Simulation summary

* Rb$_{2}$Cu(O$_{2}$)Cl$_{4}$ (I4/mmm): r2SCAN+rVV10 basal-plane hole effective mass 5.7 mₑ
* LaBiSe3 (P21/m): r2SCAN+rVV10 hole effective mass at 15° from the c axis 0.63 mₑ, b-axis hole effective mass 0.94 mₑ, hole effective mass at 15° from the a* axis 4.0 mₑ
* CaAlAtO$_{6}$ (P-31c): r2SCAN meta-GGA basal-plane hole effective mass 11 mₑ, m*$_{h}$,∥c 5.5 mₑ
* Sr$_{3}$MgPdO$_{6}$ (R-3c): r2SCAN meta-GGA basal-plane hole effective mass 3.6 mₑ, m*$_{h}$,∥c 2.4 mₑ
* C$_{19}$H$_{14}$FNO$_{2}$ (P-1): r2SCAN+rVV10 effective mass of holes at 5° to the b-axis 3.8 mₑ, hole effective mass at 19° from the c axis 26 mₑ
* HoMnO3 (P63cm): r2SCAN+U basal-plane hole effective mass 4.6 mₑ, m*$_{h}$,∥c 19 mₑ
* SrCu$_{2}$SiS$_{4}$ (I-42m): r2SCAN meta-GGA basal-plane hole effective mass 0.85 mₑ, m*$_{h}$,∥c 0.78 mₑ
* Ba$_{3}$Cr$_{2}$H$_{12}$ (P-3m1): r2SCAN meta-GGA basal-plane hole effective mass 26 mₑ
* Ca$_{2}$OsO$_{6}$ (P4$_{2}$/mnm): r2SCAN meta-GGA basal-plane hole effective mass 3.1 mₑ, m*$_{h}$,∥c 3.2 mₑ
* C8H5FO4 (P21/m): r2SCAN+rVV10 hole effective mass at 7° from the normal to the ab plane 1.3 mₑ, valence-band hole effective mass at an angle of 7° to a 9.7 mₑ
* Ca$_{2}$Al(OH)$_{6}$Br·2H$_{2}$O (P-1): r2SCAN+rVV10 effective mass of holes in a direction inclined at 14° to [110] 5.3 mₑ, effective mass of holes in a direction inclined at 20° to [1−10] 7.6 mₑ, effective mass of holes in a direction inclined at 17° to [1−1−1] 27 mₑ
* C$_{12}$H$_{14}$N$_{2}$O$_{2}$S (P2$_{1}$): r2SCAN+rVV10 hole effective mass along the a axis 4.8 mₑ, b-axis hole effective mass 37 mₑ
* C$_{12}$H$_{15}$Cl$_{2}$NO$_{4}$ (P-1): r2SCAN+rVV10 effective mass of holes at 14° to the b-axis 5.2 mₑ, hole effective mass at 19° from the a* axis 13 mₑ
* Pb(SeH)I (P6$_{3}$mc): r2SCAN+rVV10 basal-plane hole effective mass 1.0 mₑ, m*$_{h}$,∥c 1.2 mₑ
* CaSn$_{2}$O$_{5}$ (P-1): r2SCAN meta-GGA effective mass of holes in a direction inclined at 6° to [11−1] 2.6 mₑ, hole effective mass m$_{h}$* at 23° from the b* axis 5.1 mₑ, valence-band hole effective mass at an angle of 14° to a 8.4 mₑ
* C2H18MgN2O12S2 (P-1): r2SCAN+rVV10 effective mass of holes in a direction inclined at 6° to [110] 14 mₑ, effective mass of holes in a direction inclined at 9° to [1−10] 23 mₑ
* Ca$_{2}$AsI (R-3m): r2SCAN+rVV10 basal-plane hole effective mass 1.4 mₑ, m*$_{h}$,∥c 2.5 mₑ
* Na$_{2}$DyWO$_{4}$(PO$_{4}$) (Ibca): r2SCAN meta-GGA b-axis hole effective mass 9.6 mₑ, hole effective mass along the a axis 10 mₑ, m*$_{h}$,∥c 21 mₑ
* C$_{12}$H$_{20}$CuN$_{12}$Na$_{2}$O$_{18}$ (P-1): r2SCAN+rVV10 valence-band hole effective mass at an angle of 13° to a 37 mₑ
* NaVWO$_{6}$ (Cm): r2SCAN meta-GGA valence-band hole effective mass at an angle of 11° to a 3.1 mₑ, hole effective mass at 11° from the normal to the ab plane 12 mₑ, b-axis hole effective mass 12 mₑ
* BaEr$_{2}$NiO$_{5}$ (Immm): r2SCAN+U hole effective mass along the a axis 0.66 mₑ, m*$_{h}$,∥c 3.8 mₑ, b-axis hole effective mass 8.6 mₑ
* CsGdZnTe$_{3}$ (Cmcm): r2SCAN+rVV10 hole effective mass along the a axis 0.21 mₑ, m*$_{h}$,∥c 1.7 mₑ, b-axis hole effective mass 2.5 mₑ
* KNa$_{3}$MoO$_{5}$ (C2/m): r2SCAN meta-GGA hole effective mass along the a axis 3.1 mₑ, b-axis hole effective mass 24 mₑ
* Cs$_{3}$TlNp$_{2}$O$_{9}$ (P-3m1): r2SCAN meta-GGA basal-plane hole effective mass 1.9 mₑ, m*$_{h}$,∥c 1.0 mₑ